olivine-type cadmium orthogermanate [Pnma, No. 62]
functional: a fit to the RPA's screening (on r2SCAN's bands)
inverse range of the screening: 1.38 Å⁻¹

ordered Mg<sub>0.25</sub>Zn<sub>0.75</sub>Se [I-42m, No. 121]
functional: a fit to the RPA's screening (on r2SCAN's bands)
inverse range of the screening: 1.20 Å⁻¹

AlF3 [Cmcm]
functional: a fit to the RPA's screening (on r2SCAN's bands)
inverse range of the screening: 1.46 Å⁻¹

AlCdSbS [R3m, No. 160]
functional: a fit to the RPA's screening (on r2SCAN's bands)
inverse range of the screening: 1.17 Å⁻¹

AlCd<sub>2</sub>CuS<sub>4</sub> [I-4, No. 82]
functional: a fit to the RPA's screening (on r2SCAN's bands)
inverse range of the screening: 1.25 Å⁻¹

zinc-blende beryllium polonide
functional: a fit to the RPA's screening (on r2SCAN's bands)
inverse range of the screening: 1.17 Å⁻¹

Li3Ca2SbO6 [Fddd]
functional: a fit to the RPA's screening (on r2SCAN's bands)
inverse range of the screening: 1.38 Å⁻¹

Ca<sub>2</sub>SrO<sub>3</sub> [P-3m1, No. 164]
functional: a fit to the RPA's screening (on r2SCAN's bands)
inverse range of the screening: 1.42 Å⁻¹